DFT results

Q: What does ωB97M-V//ωB97X-D3(BJ) give for the gas-phase dissociative ionization e⁻ + BBr3(py) → BBr3 + pyridine⁺ + 2 e⁻ (py: pyridine) (remark: not checked against measurements)?
A: The thermodynamic threshold energy at 0 K is 10.37 eV.

Q: What does B2GP-PLYP-D3(BJ)//ωB97X-D3(BJ) give for the formation of the PtCl⁺/Cl⁻ ion pair in electron collisions with free PtCl₂ molecules (remark: not checked against measurements)?
A: The thermodynamic threshold energy at 0 K is 9.52 eV.

Q: What does PBE0-D3(BJ)//ωB97X-D3(BJ) give for the gas-phase dissociative ionization e⁻ + GaMe3(SMe2) → GaMe2(SMe2) + CH3⁺ + 2 e⁻ (remark: not checked against measurements)?
A: The thermodynamic threshold energy at 0 K is 13.15 eV.

Q: What does r2SCAN-D4//ωB97X-D3(BJ) give for the gas-phase dissociative electron attachment e⁻ + GaCpMe2 → GaCpMe + CH3⁻ (remark: not checked against measurements)?
A: The thermodynamic threshold energy at 0 K is 3.02 eV.